| Compound | Space group | Case | Method | Result | observed |
|---|---|---|---|---|---|
| TaMnB4 | R3m | -2% equibiaxial strain in (0001) | GGA-PBEsol | average volume per atom 8.4 Å³ per atom | - |
| Ba2TiNbS6 | P-3m1 | uniaxially strained by -1.6% along [1-100] | GGA-PBEsol | strain averaged over the two transverse directions 0.390 % | - |
| TiSiO4 (titanium orthosilicate) | C2 | - | PBEsol+U | calculated E_gap 4.10 eV | - |
| vanadium(IV) oxide(B) | C2/m | shear strain of +2.25% between the [010] and [100] directions | GGA-PBE | mean distance to the closest neighbouring atom 1.815 Å; minimum distance from O to its nearest neighbors 1.700 Å; maximum distance from O to its first-shell neighbors 2.110 Å | - |
| baddeleyite-type hafnium(IV) oxide | - | - | GGA-PBEsol | calculated E_gap 3.90 eV | band gap = 5.8 eV (monoclinic) |
| TaW3Si8 | I4/mmm | +3% strain along [001], no Poisson relaxation | GGA-PBEsol | density of states N(E) averaged over approximately EF ± 0.4 eV 0.247 states/eV per atom | - |
| Na2TaNbO6 | P4/mmm | -4.5% strain along [100], no Poisson relaxation | PET-OMat-S (machine-learned potential) | ΔE vs. the undeformed cell 39.17 meV atom⁻¹; tension-positive uniaxial stress -23.67 GPa | - |
| MgCl2 (anhydrous magnesium chloride) | P-4m2 | - | r2SCAN+D4 | arithmetic mean of the Voigt and Reuss shear moduli 7.72 GPa; VRH Young's modulus 19.81 GPa; total energy with respect to the R-3m structure 117.1 meV atom⁻¹; Poisson's ratio (Voigt–Reuss–Hill average) 0.282 | - |